When ordered Cd0.5Hg0.5Se (R-3m) is calculated with SCAN+rVV10, the average volume per atom is 23.0 Å³/atom.
When ZrTiMo2Mg2C2 (P3m1) (m/n superlattice, m = 2, n = 2) is calculated with DFT-r2SCAN, the average volume per atom is 15.7 Å³/atom.